Relaxed structures from a DFT study of an ordered monolayer of the phosphonic acid C18H39O3P (R-PO(OH)2 → RPO3H* + ½ H2, R = octadecyl) on bare θ-TaN(0001), ending in Ta

They can include metastable forms, forms that only their symmetry keeps from distorting, and reference structures, such as a clean host or a free molecule. Many lattices were held, and may come from another functional. Learned potentials proposed many of the starting structures, and made any amorphous part.

A slab (36 C, 76 H, 21 N, 6 O, 2 P and 28 Ta atoms), relaxed in rev-vdW-DF2 with the first 21 atoms held:
169
Lattice="-10.1499 2.93 0 -2.5375 -4.395 0 0 0 54" pbc="T T F"
Ta -5.075 -2.93 1
Ta -7.612 -1.465 1
Ta -2.538 -1.465 1
Ta -10.15 0 1
Ta -5.075 0 1
Ta 0 0 1
Ta -7.612 1.465 1
N -6.767 -2.93 2.44
N -1.692 -2.93 2.44
N -9.304 -1.465 2.44
N -4.229 -1.465 2.44
N -6.767 0 2.44
N -1.692 0 2.44
N -9.304 1.465 2.44
Ta -5.075 -2.93 3.88
Ta -7.612 -1.465 3.88
Ta -2.538 -1.465 3.88
Ta -10.15 0 3.88
Ta -5.075 0 3.88
Ta 0 0 3.88
Ta -7.612 1.465 3.88
N -6.768 -2.931 5.33
N -1.692 -2.931 5.329
N -9.302 -1.462 5.325
N -4.23 -1.465 5.329
N -6.764 -0.003 5.327
N -1.694 -0.001 5.328
N -9.308 1.464 5.324
Ta -5.078 -2.931 6.785
Ta -7.61 -1.466 6.786
Ta -2.542 -1.468 6.786
Ta -10.151 0.001 6.783
Ta -5.072 -0.003 6.789
Ta -0.002 -0.001 6.779
Ta -7.611 1.465 6.767
N -6.774 -2.926 8.22
N -1.694 -2.927 8.218
N -9.294 -1.461 8.201
N -4.237 -1.469 8.222
N -6.765 -0.004 8.203
N -1.702 -0.008 8.207
N -9.309 1.463 8.201
Ta -7.58 1.473 9.592
Ta -5.084 -2.945 9.705
Ta -2.545 -1.481 9.735
Ta -10.141 -0.022 9.722
Ta -10.157 2.913 9.679
Ta -7.626 -1.446 9.764
Ta -5.097 0.019 9.756
O -2.846 -4.052 11.787
O -5.125 -2.772 11.784
O -7.347 -1.5 11.843
O -2.247 -1.417 11.818
O -5.143 -0.203 11.793
P -10.8 1.392 11.845
O -10.582 -0.345 11.876
H -3.604 -3.448 12.035
H -11.509 -0.741 12.013
P -5.867 -1.487 12.298
H -8.214 2.085 13.119
C -10.268 1.494 13.606
H -8.374 0.447 13.746
H -3.74 -0.651 13.911
C -8.757 1.476 13.864
H -0.557 -0.505 14
C -5.73 -1.492 14.089
H -10.756 0.646 14.118
H -3.75 -2.366 14.304
H -6.295 -0.614 14.449
H -6.237 -2.393 14.478
C -4.257 -1.408 14.528
H -9.077 -1.487 14.795
C -8.459 2.029 15.261
H -11.521 -1.394 15.368
H -6.426 1.298 15.513
C -9.518 -2.14 15.572
H -2.17 -0.117 15.681
C -4.081 -1.062 16.007
H -8.906 1.368 16.029
H -2.049 -1.797 16.214
H -4.642 -0.134 16.231
C -2.612 -0.856 16.379
H -4.529 -1.849 16.645
H -7.421 -0.564 16.581
C -9.323 -1.523 16.958
H -9.898 -0.576 17.014
H -7.284 -2.188 17.264
C -7.868 -1.248 17.328
H -3.029 -3.82 17.398
H -9.775 -2.189 17.72
C -2.393 -0.373 17.811
H -2.965 0.563 17.969
H -10.501 1.864 18.038
C -0.922 -0.121 18.145
H -5.805 0.312 18.353
H -2.817 -1.106 18.525
C -7.71 -0.646 18.723
H -8.293 0.296 18.782
H -5.674 -1.307 19.044
C -6.257 -0.366 19.103
H -11.487 -0.081 19.126
C -3.246 -3.947 19.547
H -8.164 -1.325 19.471
H -3.818 -3.002 19.645
H -11.357 -1.701 19.818
C -11.929 -0.753 19.888
H -4.186 1.186 20.102
H -1.143 -0.241 20.297
C -6.094 0.242 20.495
H -6.672 1.186 20.552
H -4.059 -0.429 20.803
C -4.636 0.516 20.861
H -9.822 0.787 20.872
H -6.545 -0.431 21.249
H -2.158 -2.127 21.342
C -11.736 -0.145 21.277
H -9.702 -0.825 21.585
C -10.274 0.123 21.636
H -5.082 -2.333 21.841
H -12.183 -0.814 22.037
C -4.457 1.131 22.247
H -7.567 -2.316 22.305
C -5.533 -2.996 22.605
H -2.425 0.45 22.551
H -8.181 1.678 22.632
H -4.907 0.464 23.008
C -10.099 0.747 23.02
H -10.671 1.696 23.068
H -8.069 0.068 23.349
C -8.641 1.016 23.392
H -3.434 -1.448 23.595
H -10.556 0.085 23.781
C -5.353 -2.376 23.988
H -5.923 -1.426 24.04
H -3.324 -3.062 24.306
C -3.893 -2.111 24.355
H -9.092 -1.827 24.4
H -5.808 -3.038 24.75
C -8.476 1.642 24.777
H -9.045 2.592 24.819
H -6.451 0.955 25.111
C -7.019 1.906 25.157
H -1.801 -0.565 25.388
H -8.94 0.982 25.535
C -3.727 -1.493 25.742
H -4.293 -0.54 25.786
H -1.704 -2.186 26.081
C -2.272 -1.236 26.133
H -7.465 -0.944 26.181
H -4.197 -2.154 26.495
C -9.39 -1.87 26.545
H -9.952 -0.916 26.592
H -7.367 -2.571 26.858
C -7.931 -1.619 26.926
H -2.705 -4.104 27.198
H -7.32 1.864 27.3
C -2.119 -0.631 27.529
H -2.685 0.319 27.575
C -0.662 -0.384 27.917
H -10.241 1.601 27.925
H -5.803 -0.117 27.977
H -2.594 -1.302 28.269
C -7.756 -1.03 28.326
H -8.314 -0.077 28.391
H -5.726 -1.745 28.685
C -6.291 -0.797 28.695
H -0.575 0.067 28.918
H -8.223 -1.707 29.064
H -6.188 -0.357 29.699

A slab (18 C, 38 H, 12 N, 3 O, 1 P and 16 Ta atoms), relaxed in rev-vdW-DF2 with the first 12 atoms held:
88
Lattice="-5.0749 2.93 0 -2.5375 -4.395 0 0 0 54" pbc="T T F"
Ta -2.538 -1.465 1
Ta -5.075 0 1
Ta 0 0 1
Ta -2.538 1.465 1
N -1.692 -2.93 2.44
N -4.229 -1.465 2.44
N -1.692 0 2.44
N -4.229 1.465 2.44
Ta -2.538 -1.465 3.88
Ta -5.075 0 3.88
Ta 0 0 3.88
Ta -2.538 1.465 3.88
N -1.696 -2.93 5.33
N -4.227 -1.467 5.327
N -1.692 -0.003 5.332
N -4.229 1.468 5.327
Ta -2.537 -1.468 6.788
Ta -5.077 0.002 6.774
Ta -0.002 0.002 6.79
Ta -2.535 1.462 6.779
N -1.7 -2.931 8.208
N -4.229 -1.47 8.2
N -1.694 -0.009 8.225
N -4.223 1.475 8.196
Ta -5.075 -0.01 9.61
Ta -2.562 -1.443 9.74
Ta -2.562 1.479 9.676
Ta -5.034 2.906 9.761
O -2.55 -1.214 11.897
O -0.158 -0.092 11.887
H -4.169 -2.328 12.175
O -2.289 1.312 12.153
P -1.585 -0.142 12.427
H -6.384 0.373 13.701
H -4.855 1.14 14.134
C -1.485 -0.449 14.201
C -5.926 1.09 14.409
H -2.512 -0.418 14.605
H -0.903 0.349 14.696
H -6.004 -1.523 15.216
H -4.45 -0.866 15.736
C -6.088 0.551 15.829
C -5.532 -0.867 15.975
H -2.088 -2.383 16.097
H -5.598 1.225 16.557
H -3.146 0.861 16.748
H -4.121 -2.896 17.273
C -5.74 -1.461 17.367
C -2.667 1.51 17.507
H -6.822 -1.453 17.608
H -5.261 -0.81 18.124
H -2.822 -1.16 18.273
H -1.268 -0.52 18.816
C -2.889 0.912 18.896
C -2.354 -0.512 19.039
H -3.973 0.921 19.127
H -4.954 -2.833 19.657
H -2.518 -3.183 19.8
C -2.589 -1.111 20.424
H -6.042 0.387 20.35
C -2.054 -2.535 20.568
H -3.675 -1.102 20.646
H -2.123 -0.462 21.191
H -4.749 2.116 21.332
H -5.742 -1.631 21.893
C -2.294 -3.135 21.953
C -6.83 -1.627 22.103
H -3.382 -3.13 22.169
H -1.834 -2.484 22.721
H -4.448 0.093 22.883
H -2.908 0.752 23.443
C -4.541 2.171 23.487
C -3.997 0.753 23.65
H -0.555 -0.757 23.695
H -6.627 -1.567 24.255
H -4.138 -1.918 24.456
H -2.603 -1.241 25.007
C -4.247 0.166 25.039
C -3.691 -1.247 25.216
H -5.336 0.16 25.24
H -3.804 0.833 25.803
H -1.238 0.469 26.033
H -2.262 -3.228 26.649
C -3.932 -1.825 26.61
C -3.357 -3.231 26.781
H -5.02 -1.838 26.814
H -3.491 -1.149 27.365
H -3.572 -3.642 27.779

A slab (18 C, 38 H, 12 N, 3 O, 1 P and 16 Ta atoms), relaxed in rev-vdW-DF2 with the first 12 atoms held:
88
Lattice="-5.0749 2.93 0 -2.5375 -4.395 0 0 0 54" pbc="T T F"
Ta -2.538 -1.465 1
Ta -5.075 0 1
Ta 0 0 1
Ta -2.538 1.465 1
N -1.692 -2.93 2.44
N -4.229 -1.465 2.44
N -1.692 0 2.44
N -4.229 1.465 2.44
Ta -2.538 -1.465 3.88
Ta -5.075 0 3.88
Ta 0 0 3.88
Ta -2.538 1.465 3.88
N -4.234 -1.464 5.33
N -6.763 -0.004 5.33
N -1.688 0.004 5.327
N -4.23 1.464 5.333
Ta -5.077 -2.927 6.784
Ta -7.606 -1.466 6.784
Ta -2.537 -1.466 6.766
Ta -5.074 0 6.79
N -4.24 -1.464 8.219
N -6.756 -0.012 8.201
N -1.69 0.017 8.184
N -4.231 1.464 8.229
Ta -2.508 -1.452 9.568
Ta -0.073 0.002 9.746
Ta -2.542 1.428 9.736
Ta -5.088 0.006 9.769
H -3.987 -1.51 10.667
O -7.564 -1.477 11.816
O -5.406 -0.185 11.783
O -2.846 1.601 11.806
P -6.087 -1.498 12.297
H -3.89 -0.652 13.637
H -3.892 -2.346 14.128
C -5.863 -1.436 14.078
C -4.346 -1.363 14.351
H -6.377 -0.529 14.443
H -3.8 2.082 14.551
H -2.127 -0.003 15.137
H -1.948 -1.661 15.712
C -3.983 -0.915 15.765
C -2.475 -0.707 15.918
H -4.504 0.037 15.99
H -4.346 -1.646 16.513
H -2.769 -3.632 16.651
H -5.09 2.035 17.221
C -2.063 -0.192 17.295
C -0.56 0.048 17.43
H -2.603 0.753 17.506
H -2.393 -0.905 18.074
H -5.933 0.06 18.174
C -2.694 -3.824 18.807
H -5.721 -1.594 18.754
H -3.24 -2.881 19.011
C -6.268 -0.651 18.953
H -0.492 -0.142 19.585
H -4.035 0.832 19.698
H -3.826 -0.822 20.279
C -5.873 -0.12 20.331
H -1.344 -2.107 20.529
C -4.372 0.122 20.478
H -6.209 -0.83 21.11
H -4.672 -2.794 21.223
H -1.929 -0.054 21.802
C -3.975 0.652 21.855
C -2.473 0.891 22.002
H -4.519 1.597 22.053
H -4.313 -0.057 22.634
H -2.771 -2.025 22.761
H -2.569 -3.684 23.328
C -4.614 -2.978 23.381
C -3.112 -2.74 23.534
H -5.158 -2.033 23.58
H -2.418 0.706 24.157
H -0.869 -1.269 24.319
C -2.719 -2.224 24.917
H -5.751 -0.008 24.861
C -1.216 -1.995 25.08
H -3.259 -1.278 25.119
H -3.067 -2.939 25.687
H -6.552 -2.032 25.882
H -3.842 0.698 26.477
C -5.898 1.429 26.472
C -4.392 1.643 26.626
H -1.359 -0.558 26.686
H -6.25 0.701 27.226
H -4.134 2.025 27.626

A slab (18 C, 38 H, 12 N, 3 O, 1 P and 16 Ta atoms), relaxed in rev-vdW-DF2 with the first 12 atoms held:
88
Lattice="5.0749 2.93 0 -5.0749 2.93 0 0 0 54" pbc="T T F"
Ta 0 0 1
Ta -2.538 1.465 1
Ta 2.537 1.465 1
Ta 0 2.93 1
N 0.846 1.465 2.44
N -1.692 2.93 2.44
N 3.383 2.93 2.44
N 0.846 4.395 2.44
Ta 0 0 3.88
Ta -2.538 1.465 3.88
Ta 2.537 1.465 3.88
Ta 0 2.93 3.88
N 0.846 1.465 5.331
N -1.691 2.933 5.326
N 3.385 2.926 5.331
N 0.842 4.396 5.325
Ta 0 0.001 6.788
Ta -2.538 1.465 6.768
Ta 2.536 1.466 6.79
Ta -0.001 2.931 6.781
N 0.849 1.461 8.213
N -1.689 2.944 8.196
N 3.388 2.921 8.219
N 0.831 4.398 8.194
Ta -2.551 1.487 9.573
Ta 0.014 2.889 9.719
Ta -5.037 2.921 9.764
Ta -2.549 4.355 9.776
H 3.244 3.145 10.69
O -0.026 2.953 11.762
O 0.032 5.498 11.804
O -2.23 4.217 11.868
P -0.737 4.232 12.303
H 1.585 4.359 13.648
C -0.545 4.256 14.087
C 0.928 3.971 14.449
H -0.843 5.267 14.414
H 1.091 2.878 14.468
H -1.237 3.536 14.552
H -1.618 1.501 15.279
H -3.809 2.782 15.672
C 1.359 4.612 15.767
C -2.281 1.325 16.151
H 2.859 3.169 16.361
H 0.672 4.318 16.583
H 0.348 1.91 16.873
H -1.806 3.194 17.129
C -1.753 2.109 17.351
C -0.322 1.741 17.739
H -0.267 0.655 17.953
H -2.422 1.948 18.219
H 2.304 2.318 18.481
H 0.146 3.607 18.734
C 0.199 2.521 18.946
C 1.628 2.152 19.343
H 1.68 1.066 19.559
H -0.475 2.352 19.809
H 4.251 2.727 20.091
H 2.093 4.02 20.334
C 2.145 2.934 20.55
C 3.573 2.566 20.952
H -1.452 4.411 21.174
H 1.468 2.768 21.411
H -3.955 3.142 21.709
H -1.038 1.509 21.934
C 4.086 3.354 22.157
C -4.638 2.986 22.567
H 0.484 4.832 22.795
H 3.405 3.194 23.015
H -2.019 3.561 23.342
H 0.899 1.933 23.541
C 0.943 0.849 23.771
C -2.71 3.41 24.195
H -2.667 2.327 24.427
H 0.255 0.697 24.624
H -0.099 3.975 24.983
H 2.823 2.36 25.165
C -2.211 4.208 25.4
C -0.794 3.837 25.835
H -0.756 2.758 26.083
H -2.906 4.059 26.25
H 1.842 4.415 26.628
H 4.743 2.794 26.786
C -0.291 4.646 27.032
C 1.128 4.266 27.455
H 1.183 3.205 27.748
H -0.984 4.503 27.882
H 1.475 4.868 28.31

A slab (18 C, 38 H, 12 N, 3 O, 1 P and 16 Ta atoms), relaxed in rev-vdW-DF2 with the first 12 atoms held:
88
Lattice="-5.0749 2.93 0 -2.5375 -4.395 0 0 0 54" pbc="T T F"
Ta -2.538 -1.465 1
Ta -5.075 0 1
Ta 0 0 1
Ta -2.538 1.465 1
N -1.692 -2.93 2.44
N -4.229 -1.465 2.44
N -1.692 0 2.44
N -4.229 1.465 2.44
Ta -2.538 -1.465 3.88
Ta -5.075 0 3.88
Ta 0 0 3.88
Ta -2.538 1.465 3.88
N -4.234 -1.466 5.329
N -6.764 -0.002 5.327
N -1.691 0.003 5.327
N -4.229 1.462 5.332
Ta -2.541 -1.465 6.773
Ta -5.074 -0.003 6.79
Ta -2.541 1.466 6.79
Ta -5.071 2.928 6.78
N -4.242 -1.468 8.21
N -6.761 -0.006 8.197
N -1.683 0.002 8.196
N -4.232 1.46 8.226
Ta -2.524 -1.466 9.603
Ta -5.117 0.019 9.745
Ta -0.021 -0.001 9.682
Ta -2.506 1.441 9.757
O -5.057 -2.749 11.858
O -5.253 -0.142 11.946
O -7.349 -1.607 12.104
H -5.146 1.844 12.139
P -5.741 -1.509 12.432
H -2.976 0.632 13.949
C -5.543 -1.608 14.224
H -4.524 -1.215 14.395
H -6.24 -0.901 14.708
C -3.115 1.349 14.776
H -4.128 1.176 15.184
H -3.601 -3.06 15.426
H -1.853 -1.043 15.433
C -2.055 1.068 15.843
C -2.009 -0.386 16.313
H -4.745 -2.659 16.714
H -2.986 -0.676 16.745
H -5.003 2.601 16.903
H -5.709 0.177 16.982
C -0.902 -0.63 17.339
C -5.881 0.859 17.84
H -1.059 0.043 18.205
H -1.776 -2.375 18.279
H -3.802 0.979 18.431
H -4.476 -1.453 18.558
C -4.769 0.669 18.873
C -4.649 -0.759 19.404
H -4.945 1.359 19.722
H -5.613 -1.067 19.854
H -2.566 -0.62 19.982
H -3.23 -3.051 20.116
C -3.53 -0.931 20.432
C -3.405 -2.358 20.964
H -3.703 -0.237 21.279
H -4.368 -2.669 21.413
H -1.323 -2.213 21.547
H -7.052 -1.719 21.667
C -2.286 -2.531 21.993
C -7.232 -1.031 22.518
H -2.466 -1.844 22.844
H -0.584 0.117 22.962
H -5.153 -0.884 23.109
H -3.244 1.078 23.233
C -6.118 -1.202 23.551
C -3.451 1.763 24.079
H -6.302 -0.515 24.399
H -4.422 1.438 24.5
H -3.928 -2.45 24.715
H -2.016 -0.508 24.795
C -4.894 -2.793 25.135
C -2.205 0.171 25.651
H -5.108 -2.118 25.988
H -3.16 -0.164 26.098
H -2.667 -4.042 26.22
H -5.787 0.816 26.353
C -1.079 0.013 26.674
C -0.921 -1.419 27.183
H -1.267 0.691 27.526
H -1.841 -1.768 27.681
H -5.17 1.426 27.905
